Simulation summary

r2SCAN gives Al7Ta16NbO48 (space group Cmmm) a volume per atom of 10.8 Å3/atom.